Calculated properties

- orthorhombic Li2SiOS2 in Cmc2_1, No. 36: r2SCAN shear modulus G 19 GPa, elastic modulus 48 GPa
- BaSn(AsO4)2 in C2/m: r2SCAN shear modulus G 36 GPa, elastic modulus 89 GPa
- triclinic In2TeS5 in P1, No. 1: r2SCAN+rVV10 shear modulus G 10 GPa, elastic modulus 27 GPa
- hexagonal CrNb4S8 in P6_3/mmc, No. 194: r2SCAN shear modulus G 66 GPa, elastic modulus 157 GPa